Calculated properties

Compound; Symmetry; Case; Method; Density of states within about 0.2 eV of the Fermi level [states/eV per atom]
W3B2; P4/mbm, No. 127; (101) surface, 9.7 Å thick; DFT (PBEsol); 0.571